formula & space group & case & functional & remark & smallest eigenvalue of the on-site force-constant matrix of W [eV/Å²] & on-site force constant of W along the intermediate principal axis [eV/Å²] & W self-force constant along the stiffest principal axis [eV/Å²] \\
\hline
4H-SiC & P63mc & W on C's site, 4H polytype, hexagonal (h) C site, neutral, W relaxed off the site, like an interstitial beside a vacancy & HSE & from a small supercell, whose images affect the defect strongly & 22.9 & 36.6 & 43.4 \\